With r2SCAN ΔSCF on r2SCAN+rVV10 geometries, we obtain for a B atom (in BCl2; bonded to 2 Cl, and to Si of the surface) of reacted BCl3 (split into BCl2 (on Si) and Cl (on Si)) on clean (100) surface of silicon with p(2×2) ordering of buckled dimers (coverage 0.85 per nm²) (remark: its lab check passed, but had no case like this; other products may be lower; less sure, as electrons probably drifted into a level that the hole pulls down) a core-level B 1s binding energy (from the vacuum level of the adsorbate-free surface, calibrated to one measured line) of 196.08 eV.
With HSE06 ΔSCF on r2SCAN+rVV10 geometries, we obtain for a B atom (in B2H5; bonded to 3 H and B, and to O of the surface) of the adsorbed product of the step O-H* + B2H6 → O-B2H5* + H2 on silanol-terminated SiO2 (α-cristobalite, (101) face) with 4.9 single ≡Si–OH sites per nm² (coverage 0.61 per nm²) (remark: its lab check passed, but had no case like this; the product may have lower forms) a core-level B 1s binding energy (from the vacuum level of the adsorbate-free surface, calibrated to one measured line) of 197.55 eV.
Calculations on a B atom (in BH2; bonded to 2 H, and to O and 3 Ru of the surface) of reacted BH3 (split into BH2 (on O and Ru) and H (on Ru)) on Ru(0001) slab with an ordered (2×2) overlayer of O adatoms in threefold hcp positions (¼ monolayer) (coverage 0.99 per nm²) with PBEsol ΔSCF on r2SCAN+rVV10 geometries (remark: its lab check passed, but had no case like this; other products may be lower) yield a core-level B 1s binding energy (from the Fermi level, calibrated to one measured line) of 189.86 eV.